[r2SCAN-D4//ωB97X-D3(BJ)] dissociative electron ionisation of an isolated SnFCl molecule into SnF⁺, atomic chlorine and 2 outgoing electrons (remark: not checked against measurements): thermodynamic threshold energy at 0 K = 11.43 eV
[CCSD(T)//ωB97X-D3(BJ)] dissociative electron ionisation of an isolated SbClBr2 molecule into SbBr2⁺, atomic chlorine and 2 outgoing electrons (remark: not checked against measurements): thermodynamic threshold energy at 0 K = 11.35 eV
[ωB97M-V//ωB97X-D3(BJ)] the gas-phase dissociative ionization e⁻ + AlH(NEt2) → Al(NEt2) + H⁺ + 2 e⁻ (remark: not checked against measurements): thermodynamic threshold energy at 0 K = 15.07 eV
[r2SCAN-D4//ωB97X-D3(BJ)] gas-phase dissociative ionization e⁻ + Al(C5Me5)Me2 → AlMe2⁺ + C5Me5 + 2 e⁻ (remark: not checked against measurements): thermodynamic threshold energy at 0 K = 9.28 eV
[r2SCAN-D4//ωB97X-D3(BJ)] reaction PH2(NCO)(g) + e⁻ → PH2⁻(g) + NCO(g) (remark: not checked against measurements): thermodynamic threshold energy at 0 K = 2.27 eV
[r2SCAN-D4//ωB97X-D3(BJ)] gas-phase dissociative electron attachment e⁻ + InCl2(NMe2) → InCl2⁻ + NMe2 (remark: not checked against measurements): thermodynamic threshold energy at 0 K = -1.12 eV
[B2GP-PLYP-D3(BJ)//ωB97X-D3(BJ)] dissociative electron ionisation of an isolated BrNO molecule into NO⁺, atomic bromine and 2 outgoing electrons (remark: not checked against measurements): thermodynamic threshold energy at 0 K = 10.39 eV
[B2GP-PLYP-D3(BJ)//ωB97X-D3(BJ)] electron-impact ion-pair formation from gas-phase FeH2 giving FeH⁺ and H⁻ (remark: not checked against measurements): thermodynamic threshold energy at 0 K = 9.76 eV
[B2GP-PLYP-D3(BJ)//ωB97X-D3(BJ)] gas-phase dissociative electron attachment e⁻ + TaF5(SMe2) → TaF5⁻ + Me2S (remark: not checked against measurements): thermodynamic threshold energy at 0 K = -0.02 eV
[r2SCAN-D4//ωB97X-D3(BJ)] reaction Sn(NCO)4(g) + e⁻ → Sn(NCO)3(g) + NCO⁺(g) + 2e⁻ (remark: not checked against measurements): thermodynamic threshold energy at 0 K = 15.03 eV
[PBE0-D3(BJ)//ωB97X-D3(BJ)] polar dissociation of an isolated GaH3(CO) molecule to GaH3⁻ and CO⁺ by electron impact (remark: not checked against measurements): thermodynamic threshold energy at 0 K = 13.98 eV
[B2GP-PLYP-D3(BJ)//ωB97X-D3(BJ)] TiCl2(NH2)⁺ + NH2⁻ channel in the electron-impact ion-pair dissociation of gas-phase TiCl2(NH2)2 (remark: not checked against measurements): thermodynamic threshold energy at 0 K = 10.81 eV